Relaxed structures from a DFT study of a C vacancy near the interface of SiO2 on the polar faces of 4H-SiC (model 3)

They can include metastable forms and reference structures, such as a clean host or a free molecule. Learned potentials proposed many of the starting structures, and made any amorphous part.

A periodic cell (C90H8O62Si119, charge -3, net moment 1 μB), relaxed in r2SCAN:
279
Lattice="11.0972 0 0 -0.4268 11.089 0 -0.2774 0.1456 26.3739" pbc="T T T"
C 5.524 9.622 0.492
C 8.032 0.824 0.572
C 4.132 4.48 0.594
C 3.278 7.469 0.569
Si 7.356 10.065 0.644
C 0.015 0.003 0.72
C 5.037 1.509 0.676
C 1.957 2.15 0.741
C 10.136 2.988 0.731
C 7.143 3.744 0.672
C 1.163 5.192 0.749
C 9.293 5.948 0.84
C 6.342 6.682 0.771
C 0.335 8.137 0.795
C 2.422 10.381 0.808
Si 3.723 2.722 1.218
Si 5.058 7.938 1.243
C 8.479 8.867 1.155
Si 4.225 10.853 1.233
Si 9.756 1.229 1.251
Si 6.753 1.99 1.291
Si 0.731 3.466 1.337
Si 8.855 4.216 1.335
Si 5.869 4.961 1.309
Si 2.876 5.721 1.262
Si -0.102 6.426 1.384
Si 2.03 8.633 1.368
Si 10.171 9.376 1.407
Si 8.031 7.186 1.47
Si 1.619 0.497 1.599
C 3.737 2.723 3.146
C 4.198 10.843 3.149
C 9.733 1.208 3.174
C 6.744 1.973 3.176
C 0.762 3.453 3.228
C 8.869 4.178 3.229
C 5.874 4.933 3.197
C 2.908 5.695 3.171
C 5.051 7.92 3.151
C -0.077 6.414 3.265
C 8.024 7.106 3.331
C 2.069 8.627 3.252
C 10.224 9.377 3.3
C 1.632 0.5 3.39
Si 6.424 0.156 3.794
Si 3.379 0.997 3.846
Si 8.454 2.438 3.816
Si 5.459 3.197 3.8
Si 2.476 3.962 3.813
Si 4.622 6.199 3.805
Si 6.802 8.488 3.849
Si 3.787 9.131 3.822
Si 0.31 1.731 3.881
Si 10.578 4.689 3.859
Si 7.588 5.409 3.878
Si 1.632 6.907 3.862
Si 9.732 7.656 3.888
Si 0.786 9.844 3.94
Si 8.802 10.542 3.857
C 6.335 0.241 5.729
C 3.356 1.001 5.747
C 8.46 2.459 5.729
C 5.463 3.209 5.71
C 2.483 3.96 5.726
C 4.612 6.18 5.717
C 3.77 9.131 5.736
C 0.34 1.743 5.772
C 10.59 4.696 5.76
C 7.594 5.409 5.769
C 1.634 6.911 5.763
C 9.743 7.652 5.785
C 6.743 8.382 5.771
C 0.795 9.862 5.818
C 8.896 10.602 5.783
Si 6.746 1.969 6.331
Si 1.637 0.512 6.386
Si 9.735 1.233 6.374
Si 3.765 2.729 6.353
Si 0.776 3.469 6.375
Si 8.882 4.187 6.364
Si 5.883 4.936 6.35
Si 2.914 5.683 6.365
Si -0.076 6.425 6.388
Si 8.024 7.152 6.369
Si 5.045 7.897 6.363
Si 2.073 8.633 6.396
Si 10.169 9.378 6.403
Si 7.184 10.103 6.372
Si 4.207 10.851 6.355
C 6.742 1.985 8.229
C 3.754 2.737 8.247
C 8.893 4.206 8.25
C 5.878 4.947 8.243
C 1.629 0.52 8.29
C 9.74 1.249 8.262
C 0.78 3.475 8.275
C 2.906 5.686 8.268
C -0.069 6.435 8.286
C 8.036 7.163 8.264
C 5.028 7.895 8.264
C 2.06 8.637 8.296
C 10.173 9.383 8.3
C 7.177 10.107 8.264
C 4.184 10.854 8.253
Si 7.175 3.72 8.847
Si 8.03 0.748 8.859
Si 5.025 1.499 8.862
Si 2.061 2.247 8.914
Si 10.163 2.97 8.889
Si 4.177 4.453 8.898
Si 1.202 5.202 8.913
Si 9.318 5.938 8.893
Si 6.327 6.674 8.877
Si 3.329 7.402 8.922
Si 0.351 8.16 8.942
Si 8.467 8.886 8.911
Si 5.467 9.621 8.879
Si 2.48 10.367 8.907
Si -0.513 11.112 8.922
C 8.021 0.747 10.731
C 5.009 1.504 10.749
C 7.178 3.731 10.717
C 2.06 2.26 10.827
C 10.159 2.973 10.776
C 4.171 4.462 10.801
C 1.194 5.212 10.818
C 9.332 5.95 10.782
C 6.332 6.681 10.759
C 3.315 7.403 10.838
C 8.476 8.891 10.811
C 5.459 9.621 10.77
C 2.47 10.375 10.81
C -0.521 11.127 10.836
C 0.353 8.179 10.869
Si 6.738 1.996 11.281
Si 1.621 0.532 11.436
Si 9.685 1.266 11.429
Si 0.754 3.489 11.421
Si 8.884 4.224 11.371
Si 5.904 4.957 11.364
Si 8.043 7.151 11.437
Si 5.043 7.889 11.395
Si 7.177 10.116 11.377
Si 4.188 10.863 11.385
Si 3.777 2.75 11.471
Si 2.89 5.672 11.482
Si -0.077 6.447 11.47
Si 2.065 8.666 11.492
Si 10.162 9.413 11.507
C 6.726 1.971 13.08
C 8.906 4.234 13.204
C 5.88 4.959 13.189
C 1.619 0.566 13.325
C 9.633 1.273 13.345
C 0.726 3.499 13.304
C 8.05 7.144 13.303
C 5.044 7.866 13.272
C 7.155 10.103 13.254
C 4.2 10.861 13.271
C 3.799 2.754 13.442
C 2.875 5.659 13.445
C -0.055 6.467 13.39
C 2.095 8.698 13.439
C 10.174 9.444 13.481
Si 6.337 0.316 13.759
Si 0.247 1.776 13.839
Si 6.772 8.34 13.821
Si 3.373 1.005 13.906
Si 8.274 2.616 13.906
Si 5.672 3.254 13.934
Si 10.522 4.74 13.907
Si 4.649 6.121 13.871
Si 2.407 3.892 14.039
Si 1.65 6.97 14.036
Si 9.704 7.666 13.993
Si 3.872 9.142 13.962
Si 8.795 10.648 13.987
Si 7.553 5.264 14.072
Si 0.815 9.972 14.061
C 7.132 3.537 15.164
O 6.431 0.491 15.387
O 3.433 0.831 15.537
O 0.104 1.856 15.46
O 4.793 5.971 15.501
H 9.68 7.622 15.479
O 6.726 8.278 15.457
O 10.305 4.818 15.56
O 4.233 9.139 15.606
O 8.477 10.688 15.634
O 2.076 3.622 15.69
O 1.743 7.16 15.688
O 1.023 10.223 15.719
H 7.157 3.605 16.244
Si 7.124 11.108 16.444
Si 1.03 2.637 16.52
Si 5.577 8.764 16.482
Si 2.408 0.156 16.581
Si 10.551 4.866 17.145
Si 4.707 6.094 17.087
Si 1.855 6.77 17.247
O 1.714 1.429 17.338
O 6.332 9.954 17.295
O 7.916 1.208 17.468
O 0.039 3.407 17.549
O 5.239 7.567 17.519
O 0.618 5.853 17.598
O 3.186 5.932 17.56
O 5.504 4.914 17.824
O 2.737 10.536 17.811
O 9.356 5.459 18.081
O 1.793 7.913 18.393
Si 7.59 1.714 18.944
O 6.981 3.206 18.994
Si 5.695 4.151 19.224
O 10.484 7.695 19.413
Si 2.571 10.557 19.417
Si 9.612 6.307 19.467
O 4.415 3.246 19.645
O 6.529 0.713 19.672
Si 0.891 8.258 19.704
O 8.978 1.763 19.778
O 1.138 9.871 19.833
O 3.806 9.63 19.924
O 3.062 0.967 20.05
O 8.143 6.732 19.972
O 5.983 5.247 20.38
O 10.377 5.294 20.484
O 5.866 7.909 20.521
Si 3.809 2.224 20.761
Si 6.769 6.598 20.803
O 1.344 7.646 21.145
Si 4.754 8.961 21.05
Si 6.266 0.656 21.284
Si 9.04 1.825 21.391
O 5.016 1.61 21.65
O 2.838 3.052 21.749
O 5.543 10.217 21.726
O 10.187 0.813 21.908
O 7.599 1.287 21.943
O 9.325 3.33 21.891
Si 10.294 4.624 21.954
O 2.761 5.696 22.045
O 3.786 8.132 22.033
Si 2.441 7.272 22.285
O 7.144 6.472 22.37
O 0.642 4.205 22.524
Si 2.259 4.274 22.643
O 9.642 5.722 22.942
O 8.721 9.778 23.078
Si 9.516 11.187 23.342
Si 8.219 6.188 23.545
O 1.961 7.542 23.836
O 6.209 8.766 24.109
O -0.149 11.038 24.074
O 9.047 1.084 24.235
O 2.721 4.207 24.199
Si 7.806 9.029 24.209
O 8.479 7.567 24.366
O 6.136 0.213 24.543
O 7.164 2.486 24.609
O 5.295 4.17 24.591
O 7.721 5.062 24.557
O 3.777 9.16 24.597
O 4.062 6.429 24.728
Si 7.597 0.968 25.048
Si 3.116 7.732 25.042
Si 5.216 9.79 24.983
Si 3.935 4.844 25.113
Si 6.776 3.902 25.199
O 7.761 10.199 25.348
Si 0.793 0.367 25.553
O 1.35 1.939 25.687
O 1.715 10.518 25.758
H 4.786 1.649 25.952
H 9.883 3.162 26.006
H 0.823 5.336 26.024
H 9.015 6.157 26.127
H 6.173 6.834 26.054
H 0.046 8.276 26.071

A periodic cell (C90H8O62Si119, charge -3, net moment 1 μB), relaxed in r2SCAN:
279
Lattice="11.0972 0 0 -0.4268 11.089 0 -0.2774 0.1456 26.3739" pbc="T T T"
C 8.011 0.82 0.647
C 4.112 4.509 0.599
C 3.254 7.497 0.579
C 5.467 9.658 0.643
C 0.011 0.064 0.745
C 5.016 1.536 0.689
C 1.945 2.193 0.748
C 10.114 3.022 0.731
C 7.121 3.787 0.661
C 1.14 5.229 0.743
C 9.275 5.995 0.795
C 6.3 6.733 0.76
C 0.305 8.187 0.79
C 2.388 10.42 0.824
C 8.447 9.045 0.878
Si 3.707 2.756 1.232
Si 9.731 1.265 1.284
Si 6.732 2.039 1.308
Si 0.71 3.502 1.338
Si 8.835 4.26 1.323
Si 5.846 5.005 1.305
Si 2.853 5.753 1.265
Si 5.009 7.973 1.308
Si 4.167 10.885 1.27
Si -0.122 6.467 1.371
Si 8.008 7.248 1.374
Si 2.007 8.669 1.374
Si 10.191 9.458 1.425
Si 1.603 0.55 1.617
Si 7.065 10.264 1.556
C 9.697 1.241 3.197
C 6.718 2.046 3.181
C 3.718 2.765 3.154
C 0.74 3.487 3.226
C 8.851 4.23 3.212
C 5.857 4.99 3.188
C 2.891 5.733 3.172
C 8.031 7.204 3.243
C 5.03 7.965 3.192
C 4.132 10.891 3.17
C -0.089 6.448 3.25
C 2.045 8.662 3.255
C 10.197 9.409 3.289
C 1.603 0.544 3.404
Si 6.4 0.184 3.664
Si 8.427 2.487 3.819
Si 5.441 3.251 3.806
Si 2.456 4 3.816
Si 7.578 5.484 3.833
Si 4.604 6.246 3.818
Si 6.831 8.602 3.827
Si 3.761 9.176 3.838
Si 3.348 1.042 3.867
Si 0.278 1.767 3.894
Si 10.561 4.727 3.851
Si 1.616 6.943 3.861
Si 9.731 7.69 3.871
Si 0.765 9.882 3.935
Si 8.749 10.536 3.869
C 6.319 0.28 5.691
C 8.442 2.502 5.725
C 5.446 3.252 5.709
C 2.465 3.997 5.726
C 7.583 5.466 5.732
C 4.594 6.214 5.721
C 3.751 9.168 5.741
C 3.337 1.043 5.758
C 0.324 1.781 5.778
C 10.575 4.733 5.75
C 1.618 6.945 5.759
C 9.728 7.688 5.768
C 6.735 8.415 5.761
C 0.775 9.895 5.811
C 8.891 10.639 5.792
Si 6.725 1.995 6.313
Si 8.864 4.23 6.347
Si 5.872 4.978 6.338
Si 7.164 10.144 6.348
Si 4.202 10.893 6.342
Si 1.62 0.547 6.388
Si 9.718 1.269 6.372
Si 3.75 2.768 6.355
Si 0.76 3.505 6.374
Si 2.898 5.718 6.364
Si -0.092 6.46 6.381
Si 8.008 7.197 6.361
Si 5.036 7.934 6.354
Si 2.057 8.668 6.394
Si 10.153 9.415 6.402
C 6.729 2.014 8.219
C 3.741 2.769 8.246
C 8.878 4.241 8.236
C 5.871 4.979 8.232
C 4.173 10.884 8.246
C 1.615 0.549 8.288
C 9.725 1.281 8.259
C 0.766 3.507 8.272
C 2.894 5.716 8.265
C -0.082 6.465 8.278
C 8.026 7.194 8.255
C 5.017 7.926 8.257
C 2.045 8.667 8.292
C 10.161 9.411 8.297
C 7.162 10.139 8.252
Si 8.014 0.777 8.85
Si 7.164 3.747 8.835
Si 10.996 0.052 8.917
Si 5.014 1.527 8.854
Si 2.048 2.276 8.909
Si 10.148 3.001 8.88
Si 4.168 4.484 8.89
Si 1.19 5.232 8.908
Si 9.306 5.969 8.885
Si 6.316 6.705 8.867
Si 3.318 7.433 8.915
Si 0.338 8.189 8.937
Si 8.451 8.918 8.901
Si 5.455 9.652 8.871
Si 2.47 10.395 8.9
C 8.01 0.769 10.723
C 4.998 1.526 10.744
C 7.169 3.753 10.707
C -0.105 0.062 10.831
C 2.05 2.283 10.821
C 10.148 2.997 10.768
C 4.163 4.486 10.793
C 1.184 5.235 10.812
C 9.323 5.973 10.774
C 6.323 6.704 10.75
C 3.305 7.426 10.832
C 8.466 8.914 10.801
C 5.449 9.643 10.763
C 2.46 10.397 10.804
C 0.343 8.201 10.864
Si 6.728 2.017 11.274
Si 1.612 0.553 11.429
Si 9.673 1.288 11.421
Si 0.743 3.51 11.412
Si 8.873 4.247 11.361
Si 5.896 4.979 11.354
Si 8.034 7.174 11.426
Si 5.034 7.91 11.387
Si 7.166 10.137 11.368
Si 4.178 10.883 11.379
Si 3.768 2.772 11.464
Si 2.881 5.694 11.474
Si -0.086 6.47 11.463
Si 2.055 8.687 11.487
Si 10.152 9.435 11.499
C 6.718 1.986 13.073
C 8.898 4.25 13.193
C 5.876 4.973 13.178
C 7.147 10.118 13.245
C 1.613 0.581 13.319
C 9.624 1.289 13.339
C 0.719 3.513 13.295
C 8.044 7.161 13.291
C 5.036 7.879 13.265
C 4.192 10.874 13.267
C 3.792 2.769 13.437
C 2.868 5.673 13.437
C -0.061 6.484 13.384
C 2.086 8.712 13.436
C 10.166 9.461 13.473
Si 6.328 0.329 13.752
Si 0.24 1.789 13.831
Si 6.765 8.353 13.809
Si 3.366 1.019 13.901
Si 8.267 2.632 13.896
Si 5.666 3.27 13.926
Si 10.516 4.754 13.889
Si 4.644 6.131 13.862
Si 2.4 3.905 14.031
Si 1.646 6.982 14.032
Si 9.696 7.682 13.984
Si 3.865 9.152 13.958
Si 8.786 10.661 13.978
Si 7.548 5.281 14.063
Si 0.808 9.986 14.056
C 7.127 3.549 15.156
O 6.418 0.492 15.381
O 6.72 8.278 15.446
O 3.428 0.839 15.533
O 0.104 1.856 15.453
O 10.306 4.821 15.54
O 4.792 5.958 15.49
H 9.671 7.637 15.471
O 4.225 9.13 15.604
O 8.466 10.688 15.625
O 2.07 3.628 15.683
O 1.756 7.158 15.687
O 1.019 10.232 15.716
H 7.156 3.618 16.235
Si 7.108 11.093 16.432
Si 1.027 2.638 16.512
Si 5.57 8.745 16.474
Si 2.407 0.16 16.578
Si 10.551 4.867 17.121
Si 4.72 6.059 17.077
Si 1.871 6.75 17.242
O 1.713 1.433 17.337
O 6.319 9.94 17.288
O 7.894 1.187 17.465
O 0.028 3.406 17.536
O 5.25 7.536 17.508
O 0.623 5.845 17.585
O 3.197 5.902 17.555
O 5.519 4.865 17.802
O 2.738 10.532 17.806
O 9.347 5.474 18.035
O 1.819 7.883 18.402
Si 7.593 1.655 18.954
O 7.039 3.173 19.021
Si 5.732 4.106 19.204
Si 9.641 6.266 19.443
O 10.51 7.656 19.43
Si 2.587 10.536 19.414
O 4.471 3.181 19.634
O 6.512 0.681 19.69
Si 0.915 8.23 19.711
O 8.987 1.595 19.781
O 1.158 9.844 19.832
O 3.832 9.619 19.922
O 8.186 6.675 19.999
O 3.068 0.944 20.053
O 5.991 5.221 20.346
O 10.433 5.185 20.374
O 5.896 7.88 20.497
Si 3.842 2.186 20.761
Si 6.785 6.56 20.787
Si 4.783 8.93 21.037
O 1.369 7.635 21.158
Si 6.269 0.604 21.305
Si 9.045 1.69 21.39
O 5.013 1.543 21.678
O 2.907 3.053 21.745
O 5.58 10.16 21.748
O 9.409 3.193 21.816
Si 10.351 4.501 21.836
O 10.108 0.65 21.999
O 7.588 1.253 21.974
O 3.827 8.102 22.026
O 2.771 5.694 22.079
Si 2.467 7.276 22.302
O 7.121 6.405 22.362
O 0.685 4.13 22.457
Si 2.289 4.252 22.637
O 9.642 5.578 22.785
O 8.72 9.646 23.272
Si 8.253 6.02 23.448
Si 9.476 11.069 23.46
O 2.004 7.611 23.844
O -0.148 11.041 24.11
O 2.709 4.188 24.205
O 8.657 7.305 24.313
O 8.999 0.871 24.435
O 7.764 4.91 24.474
O 6.424 8.62 24.496
Si 8.029 8.766 24.457
O 7.1 2.438 24.635
O 5.275 4.169 24.588
O 3.95 9.117 24.641
O 5.953 11.106 24.634
O 4.047 6.417 24.735
Si 3.914 4.839 25.121
Si 3.156 7.753 25.059
Si 7.567 1.005 25.202
Si 6.746 3.884 25.198
Si 5.369 9.687 25.198
Si 0.794 0.394 25.577
O 1.352 1.965 25.696
O 8.471 9.484 25.818
O 1.711 10.537 25.769
H 4.749 1.664 25.964
H 9.869 3.181 26.006
H 0.81 5.366 26.018
H 6.059 6.88 26.04
H 9.039 6.151 26.082
H 0.028 8.338 26.066

A periodic cell (C90H8O62Si119, charge -3, net moment 1 μB), relaxed in r2SCAN:
279
Lattice="11.0972 0 0 -0.4268 11.089 0 -0.2774 0.1456 26.3739" pbc="T T T"
C 8.021 0.857 0.595
C 4.099 4.519 0.599
C 3.224 7.512 0.569
C 5.444 9.652 0.592
C 0.006 0.088 0.741
C 5.019 1.538 0.688
C 1.94 2.213 0.75
C 10.11 3.063 0.721
C 7.114 3.8 0.652
C 1.116 5.26 0.743
C 9.246 6.032 0.809
C 6.278 6.739 0.757
C 0.271 8.22 0.802
C 2.382 10.435 0.819
C 8.42 9.068 0.889
Si 3.711 2.758 1.234
Si 9.743 1.308 1.267
Si 6.737 2.047 1.312
Si 0.708 3.529 1.337
Si 8.821 4.29 1.322
Si 5.835 5.005 1.305
Si 2.833 5.762 1.263
Si 4.974 7.968 1.29
Si 4.166 10.886 1.276
Si -0.148 6.499 1.381
Si 7.97 7.276 1.386
Si 1.981 8.69 1.374
Si 10.161 9.499 1.436
Si 7.025 10.324 1.417
Si 1.607 0.567 1.618
C 9.776 1.351 3.185
C 6.782 1.987 3.164
C 3.739 2.75 3.152
C 0.756 3.527 3.225
C 8.845 4.285 3.211
C 5.852 4.965 3.189
C 2.857 5.722 3.17
C 4.934 7.89 3.179
C 4.203 10.837 3.153
C -0.133 6.494 3.259
C 7.955 7.298 3.256
C 1.994 8.671 3.254
C 10.106 9.484 3.303
C 1.635 0.554 3.404
Si 6.303 10.973 3.611
Si 8.441 2.527 3.809
Si 5.484 3.189 3.794
Si 2.469 3.993 3.817
Si 7.554 5.519 3.837
Si 4.562 6.194 3.817
Si 3.726 9.167 3.827
Si 3.418 1.006 3.853
Si 0.332 1.815 3.893
Si 10.556 4.759 3.855
Si 1.588 6.951 3.865
Si 9.676 7.748 3.889
Si 6.594 8.538 3.903
Si 0.73 9.908 3.938
Si 8.775 10.771 3.925
C 6.365 0.235 5.695
C 8.461 2.505 5.721
C 5.466 3.227 5.702
C 2.477 3.988 5.727
C 7.585 5.465 5.734
C 4.59 6.194 5.723
C 3.751 9.15 5.738
C 3.365 1.025 5.751
C 0.345 1.788 5.78
C 10.58 4.739 5.753
C 1.615 6.942 5.762
C 9.717 7.7 5.782
C 6.718 8.388 5.805
C 0.776 9.896 5.812
C 8.911 10.655 5.827
Si 6.749 1.961 6.297
Si 3.768 2.753 6.347
Si 8.87 4.229 6.349
Si 5.875 4.958 6.336
Si 4.238 10.872 6.327
Si 1.642 0.547 6.384
Si 9.737 1.284 6.391
Si 0.77 3.509 6.378
Si 2.896 5.708 6.369
Si -0.095 6.465 6.386
Si 8.005 7.185 6.383
Si 5.02 7.914 6.378
Si 2.059 8.664 6.395
Si 10.163 9.421 6.42
Si 7.177 10.132 6.378
C 6.742 2.002 8.215
C 3.752 2.759 8.242
C 8.884 4.237 8.239
C 5.877 4.968 8.232
C 4.186 10.872 8.242
C 1.627 0.544 8.287
C 9.738 1.283 8.272
C 0.774 3.505 8.276
C 2.896 5.709 8.269
C -0.079 6.463 8.284
C 8.031 7.185 8.271
C 5.015 7.913 8.273
C 2.05 8.661 8.294
C 10.17 9.407 8.31
C 7.179 10.122 8.274
Si 7.17 3.735 8.834
Si -0.088 0.05 8.924
Si 8.025 0.769 8.856
Si 5.026 1.516 8.851
Si 2.059 2.271 8.909
Si 10.157 3.001 8.888
Si 4.174 4.474 8.89
Si 1.194 5.228 8.913
Si 9.311 5.961 8.894
Si 6.32 6.693 8.876
Si 3.318 7.425 8.924
Si 0.345 8.185 8.946
Si 8.463 8.908 8.919
Si 5.463 9.642 8.879
Si 2.482 10.39 8.899
C 8.019 0.762 10.73
C 5.007 1.518 10.743
C 7.175 3.745 10.709
C 2.058 2.277 10.822
C 10.155 2.993 10.775
C 4.169 4.479 10.795
C 1.19 5.23 10.817
C 9.329 5.965 10.782
C 6.329 6.696 10.758
C 3.309 7.419 10.839
C 8.475 8.905 10.815
C 5.456 9.635 10.77
C 2.468 10.391 10.806
C -0.523 11.146 10.837
C 0.35 8.196 10.871
Si 6.735 2.01 11.277
Si 1.62 0.547 11.432
Si 9.681 1.283 11.426
Si 0.751 3.504 11.415
Si 8.879 4.24 11.367
Si 5.902 4.97 11.358
Si 8.04 7.165 11.436
Si 5.04 7.903 11.393
Si 7.174 10.13 11.375
Si 4.185 10.876 11.381
Si 3.776 2.764 11.464
Si 2.887 5.687 11.478
Si -0.08 6.464 11.469
Si 2.062 8.682 11.492
Si 10.16 9.429 11.508
C 6.723 1.979 13.077
C 8.903 4.243 13.199
C 5.881 4.966 13.183
C 1.619 0.575 13.323
C 9.63 1.283 13.344
C 0.726 3.507 13.299
C 8.05 7.153 13.3
C 5.042 7.872 13.271
C 7.153 10.112 13.252
C 4.197 10.868 13.27
C 3.798 2.762 13.439
C 2.874 5.666 13.441
C -0.056 6.477 13.389
C 2.092 8.707 13.441
C 10.172 9.455 13.481
Si 6.333 0.323 13.755
Si 0.247 1.783 13.834
Si 6.77 8.347 13.816
Si 3.372 1.013 13.904
Si 8.273 2.625 13.902
Si 5.671 3.263 13.929
Si 10.522 4.747 13.893
Si 4.649 6.125 13.866
Si 2.406 3.899 14.034
Si 1.651 6.976 14.034
Si 9.702 7.676 13.991
Si 3.87 9.147 13.962
Si 8.792 10.656 13.984
Si 7.552 5.273 14.069
Si 0.814 9.981 14.06
C 7.131 3.542 15.161
O 6.42 0.485 15.384
O 3.434 0.835 15.536
O 0.111 1.851 15.457
O 10.312 4.814 15.543
O 4.794 5.954 15.495
H 9.679 7.63 15.478
O 6.725 8.274 15.453
O 4.229 9.126 15.609
O 8.471 10.685 15.631
O 2.076 3.624 15.688
O 1.756 7.152 15.689
O 1.024 10.228 15.72
H 7.159 3.61 16.24
Si 7.112 11.09 16.435
Si 1.033 2.634 16.516
Si 5.574 8.743 16.479
Si 2.411 0.157 16.58
Si 10.555 4.86 17.124
Si 4.72 6.06 17.082
Si 1.869 6.747 17.243
O 1.72 1.43 17.341
O 6.323 9.937 17.293
O 7.893 1.188 17.464
O 0.033 3.401 17.54
O 5.252 7.535 17.514
O 0.624 5.839 17.591
O 3.197 5.904 17.561
O 5.516 4.866 17.81
O 2.74 10.528 17.809
O 9.346 5.465 18.034
O 1.811 7.887 18.397
Si 7.588 1.655 18.952
O 7.029 3.17 19.024
Si 5.724 4.105 19.21
Si 9.635 6.262 19.44
O 10.5 7.655 19.422
Si 2.581 10.534 19.415
O 4.462 3.18 19.639
O 6.511 0.676 19.686
Si 0.904 8.23 19.703
O 8.983 1.605 19.777
O 1.15 9.843 19.83
O 3.826 9.617 19.923
O 8.178 6.67 19.993
O 3.061 0.941 20.056
O 5.986 5.216 20.356
O 10.425 5.185 20.376
O 5.889 7.875 20.497
Si 3.836 2.183 20.764
Si 6.78 6.557 20.786
Si 4.776 8.925 21.035
O 1.357 7.629 21.147
Si 6.265 0.598 21.3
Si 9.04 1.695 21.385
O 5.01 1.538 21.676
O 5.574 10.154 21.746
O 2.901 3.046 21.752
O 9.396 3.198 21.823
Si 10.343 4.503 21.84
O 10.108 0.651 21.982
O 7.586 1.247 21.967
O 3.814 8.093 22.017
O 2.757 5.689 22.075
Si 2.453 7.271 22.292
O 7.125 6.412 22.361
O 0.676 4.123 22.458
Si 2.281 4.248 22.638
O 9.646 5.59 22.789
O 8.721 9.658 23.284
Si 8.255 6.032 23.449
Si 9.477 11.083 23.448
O 1.977 7.611 23.83
O -0.152 11.063 24.107
O 2.7 4.191 24.207
O 8.647 7.321 24.318
O 8.991 0.9 24.401
O 7.769 4.922 24.476
O 6.402 8.629 24.451
Si 8.007 8.778 24.453
O 7.071 2.462 24.596
O 5.269 4.205 24.583
O 3.919 9.124 24.602
O 5.943 11.117 24.611
O 4.021 6.431 24.735
Si 3.126 7.766 25.045
Si 3.9 4.852 25.122
Si 7.555 1.036 25.156
Si 6.737 3.903 25.189
Si 5.34 9.692 25.15
Si 0.793 0.41 25.575
O 1.351 1.98 25.697
O 8.411 9.499 25.828
O 1.702 10.545 25.762
H 4.753 1.666 25.963
H 9.868 3.238 25.997
H 0.776 5.405 26.018
H 6.047 6.88 26.037
H 8.997 6.207 26.096
H -0.021 8.38 26.078
